Calculated properties

Ir2Ni8Zn (space group C2/m) | DFT (r2SCAN) | unit-cell parameter a: 12.75 Å | lattice constant b: 3.595 Å | c: 5.685 Å
Rb2PdN2O4Cl2 (space group Cmce), neutral Cu interstitial, 44-atom supercell | HLE17 | total spin magnetic moment of the cell: 1 Bohr magnetons | maximum atom-resolved spin moment: 0.301 Bohr magnetons
Y6SbP2S3 (space group P-1), Cl-on-S substitution (site 2 of 2), 1/9 substitution | hybrid DFT (HSE06) | electronic density of states near the Fermi level (within about 0.4 eV): 0.280 states/eV per atom
HfIrSn (space group Pnma) | SCAN | calculated energy gap: 0.00 eV
Ru2Pt2NiAl5 (space group P4/mmm), neutral Ru vacancy, 40-atom cell | r2SCAN+SOC | electronic density of states near the Fermi level (within about 0.4 eV): 0.337 states/eV per atom
Y2Cu2Ga(110) surface (space group Cmmm), 11.6 Å thick film | hybrid DFT (HSE06) | electron work function: 2.96 eV
Pb7S2Te5 (space group P-1), Ga substituting for Pb (next to 3 S and 3 Te), 1 in 14 | DFT (r2SCAN) (remark: doubtful: the cells may differ in a second way, such as a distortion that only some of them made, so their differences needn't come from the stated change) | unit-cell parameter a: 4.510 Å | lattice constant b: 10.10 Å | c: 10.97 Å | ΔV/V (per-atom volumes): 0.187 %
Zr2V3Mn (space group R-3m), Hf-on-Zr substitution, 1/8 substitution | DFT (PBEsol) | electronic density of states near the Fermi level (within about 0.4 eV): 1.135 states/eV per atom
Hf2Ni2Ga, (101) film, thickness: approx. 12 Å, indexing: ordered cell, substitution: Pt for outermost Ni | DFT (PBEsol) | average distance from each atom to its closest neighbor: 2.510 Å | thickness t measured between outermost atomic centres: 11.21 Å | nearest-neighbour distance from a substitution site to the rest of the slab: 2.502 Å
Hf3Nb2C3N2(001) surface (space group I4/mmm), 11.3 Å thick film | r2SCAN+SOC | electronic density of states near the Fermi level (within about 0.2 eV): 0.318 states/eV per atom
Nb5MoC3N3 (space group P3m1), neutral N vacancy defect (site 3 of 3), vs. pure elements, 48 atoms/cell | MACE-MPA-0 (machine-learned potential) | ΔE_f: 1.06 eV
WTiSi2C4 (space group P3m1) | hybrid DFT (HSE06) | electronic density of states near the Fermi level (within about 0.4 eV): 0.218 states/eV per atom